Computed values

theta-Al<sub>2</sub>O<sub>3</sub>, (100) facet, 17.4 Å film | BLYP (remark: doubtful: it includes the strain energy of another functional's geometry) | surface energy: 0.6 J/m2; vs lab value: Al2O3 (phase not stated): mean surface energy 0.905 J/m² (face)
Fe4Co (C2/m), (100) surface, 3.5 Å film | DFT (PBEsol) (remark: doubtful) | surface energy: 3.5 J/m2
TiMo (Cmmm), (010) facet, 13.9 Å film | DFT-LDA (remark: doubtful: it includes the strain energy of another functional's geometry) | surface energy: 2.5 J/m2
PtSb<sub>2</sub> (P-3m1), (10-10) facet, 10.4 Å film | PET-OMAD-S (machine-learned potential) | surface energy: 0.9 J/m2
B2 CoAl (Pm-3m), (110) facet, 8.0 Å film | PET-OMat-S (machine-learned potential) | surface energy: 2.1 J/m2
SiC (Cm), (010) facet, 5.8 Å film | DFT (PBEsol) | surface energy: 0.5 J/m2; vs lab value: SiC (phase not stated): mean surface energy 2.8 J/m² (ceramic)
face-centered cubic Ni, (001) facet, 3.5 Å film | DFT (PBE) (remark: doubtful: it includes the strain energy of another functional's geometry) | surface energy: 2.2 J/m2; vs lab value: Ni (Fm-3m): mean surface energy 2.28 J/m² (solid-vapor surface)
CoNiAl<sub>2</sub> (P4/mmm), (110) facet, 9.9 Å film | MEAM (force field) | surface energy: 1.5 J/m2
HfTaSi (Amm2), (010) facet, 3.5 Å film | PET-MAD-S 1.6 (machine-learned potential) | surface energy: 2.1 J/m2
In<sub>2</sub>Ga<sub>2</sub>AlP<sub>5</sub> (R3m), (11-20) facet, 6.0 Å film | DFT (PBEsol) | surface energy: 0.8 J/m2
NbVO5 (Cm), (010) surface, 9.3 Å film | DFT (PBE) | surface energy: 0.5 J/m2
NiMg (Pm-3m), (110) facet, 12.8 Å film | r2SCAN+rVV10 (remark: doubtful: it includes the strain energy of another functional's geometry) | surface energy: 1.5 J/m2
EuTe (Fm-3m), (001) facet, 9.6 Å film | MACE-MPA-0 (machine-learned potential) | surface energy: 0.3 J/m2
TaN (P-62m), (10-10) facet, 16.5 Å film | PET-OMat-S (machine-learned potential) | surface energy: 2.1 J/m2
InAl<sub>2</sub>GaAs<sub>3</sub>Sb (Cm), (010) facet, 10.4 Å film | DFT-LDA (remark: doubtful: it includes the strain energy of another functional's geometry) | surface energy: 0.7 J/m2
ordered Hg<sub>0.25</sub>Zn<sub>0.75</sub>S (P3m1), (11-20) facet, 9.6 Å film | PET-OMAD-S (machine-learned potential) | surface energy: 0.3 J/m2
Sc<sub>2</sub>InN<sub>3</sub> (C2/m), (100) facet, 14.4 Å film | DFT (PBE) (remark: doubtful: it includes the strain energy of another functional's geometry) | surface energy: 1.9 J/m2
Ga<sub>2</sub>AlAs<sub>2</sub>Sb (Pmn2<sub>1</sub>), (100) facet, 4.1 Å film | DFT (PBEsol) | surface energy: 0.5 J/m2
Ta<sub>2</sub>VC<sub>3</sub> (I4/mmm), (110) facet, 4.4 Å film | PET-OMat-S (machine-learned potential) | surface energy: 1.4 J/m2
InGaZnO<sub>4</sub> (R3m), (11-20) facet, 8.2 Å film | SevenNet-0 (machine-learned potential) | surface energy: 0.9 J/m2
NbSiC<sub>2</sub> (R3m), (11-20) facet, 6.4 Å film | PET-MAD-S 1.6 (machine-learned potential) | surface energy: 2.1 J/m2
Fe2O3 (R-3c), (0001) surface, 6.6 Å film | DFT-LDA (remark: doubtful: it includes the strain energy of another functional's geometry) | surface energy: 1.8 J/m2; vs lab value: Fe2O3 (haematite, R-3c): mean surface energy 1.357 J/m² (surface free energy in vacuo)
ordered RuP<sub>0.5</sub>As<sub>0.5</sub> (Pmc2<sub>1</sub>), (010) facet, 6.5 Å film | DFT (PBEsol) (remark: doubtful: it includes the strain energy of another functional's geometry) | surface energy: 2.3 J/m2
ordered In<sub>0.5</sub>Al<sub>0.5</sub>N (Pna2<sub>1</sub>), (100) facet, 14.4 Å film | PBE+D3(BJ) (remark: doubtful: it includes the strain energy of another functional's geometry) | surface energy: 1.9 J/m2
hexagonal WC (P-6m2), (11-20) surface, 8.8 Å film | DFT (PBE) | surface energy: 3.8 J/m2; vs lab value: WC (P-6m2): mean surface energy 2.8 J/m²
ordered Ni<sub>2</sub>Ge<sub>0.5</sub>Si<sub>0.5</sub> (Pmn2<sub>1</sub>), (100) facet, 7.5 Å film | DFT (PBEsol) | surface energy: 2.0 J/m2
TaNbAsP (Imm2), (010) facet, 5.1 Å film | DFT (PBEsol) (remark: doubtful: it includes the strain energy of another functional's geometry) | surface energy: 2.8 J/m2
InGa<sub>2</sub>PSb<sub>2</sub> (P3m1), (11-20) facet, 4.3 Å film | PBE+D3(BJ) (remark: doubtful: it includes the strain energy of another functional's geometry) | surface energy: 0.5 J/m2
hcp Cu, (0001) facet, 8.3 Å film | DFT (r2SCAN) (remark: doubtful: it includes the strain energy of another functional's geometry) | surface energy: 1.5 J/m2; vs lab value: Cu (Fm-3m): mean surface energy 1.7 J/m² (solid-vapor)
InCu<sub>3</sub>O<sub>2</sub> (P2), (100) facet, 4.6 Å film | MACE-MPA-0 (machine-learned potential) | surface energy: 0.5 J/m2
Al2NP (R3m), (11-20) surface, 5.2 Å film | PBE+D3(BJ) (remark: doubtful: it includes the strain energy of another functional's geometry) | surface energy: 1.1 J/m2
CuIn2 (C2/m), (010) surface, 8.6 Å film | DFT (PBEsol) | surface energy: 0.6 J/m2